Computed values

| compound | space group | case | functional | remark | result |
|---|---|---|---|---|---|
| SrFeCr2O8 | P-3, #147 | nitrogen on the oxygen site (1-fold site), 1 in 24 | PBEsol+DMFT | - | largest lasting moment of a d shell in the paramagnet 4.582 μB; largest instantaneous moment of a d shell 4.630 μB |
| Ta2RuN3 | P-62m | (10-10) surface, 8.9 Å film | PBEsol+DMFT | - | largest lasting moment of a d shell in the paramagnet 0.212 μB; largest instantaneous moment of a d shell 1.567 μB; mass enhancement of the quasiparticles 1.156 |
| (10-10) RuIr2Co2 surface | P-3m1, #164 | 6.9 Å film | PBEsol+DMFT | - | largest lasting moment of a d shell in the paramagnet 1.692 μB; largest instantaneous moment of a d shell 1.910 μB; mass enhancement of the quasiparticles 3.158 |
| MgCr2O4 | Cmcm | S substituting for O (next to 3 Cr and 2 Mg), 1 in 24 | PBEsol+DMFT | not the ground state | largest lasting moment of a d shell in the paramagnet 2.933 μB; largest instantaneous moment of a d shell 3.095 μB |
| (001) NaFeGe2O6 pyroxene surface | - | 10.5 Å film | PBEsol+DMFT | not the ground state | largest lasting moment of a d shell in the paramagnet 4.739 μB; largest instantaneous moment of a d shell 4.763 μB |
| Ca2MnSbO6 | C2/m, #12 | neutral antimony vacancy, 40-atom cell | PBEsol+DMFT | not the ground state | largest lasting moment of a d shell in the paramagnet 2.986 μB; largest instantaneous moment of a d shell 3.189 μB |
| L12 Fe3Ga | - | indium on the gallium site, 1 in 8 | PBEsol+DMFT | - | largest lasting moment of a d shell in the paramagnet 1.820 μB; largest instantaneous moment of a d shell 2.345 μB |
| (010) BiMnSe3 surface | P2_1/m, #11 | 7.3 Å film | PBEsol+DMFT | - | largest lasting moment of a d shell in the paramagnet 3.707 μB; largest instantaneous moment of a d shell 3.858 μB |
| cubic perovskite BaMoO3 | Pm-3m, #221 | sodium on the barium site, 25% Na | PBEsol+DMFT | - | largest lasting moment of a d shell in the paramagnet 0.356 μB; largest instantaneous moment of a d shell 1.723 μB |
| (010) NiWO4 surface | P2_1/c, #14 | 7.0 Å film | PBEsol+DMFT | - | largest lasting moment of a d shell in the paramagnet 1.867 μB; largest instantaneous moment of a d shell 1.910 μB |
| TaFe2Sn | Fm-3m, #225 | - | PBEsol+DMFT | not the ground state | largest lasting moment of a d shell in the paramagnet 0.828 μB; largest instantaneous moment of a d shell 1.850 μB |
| Zr3AlC2 MAX phase | - | chromium on the aluminum site, 1 in 6 | PBEsol+DMFT | - | largest lasting moment of a d shell in the paramagnet 4.331 μB; largest instantaneous moment of a d shell 4.426 μB |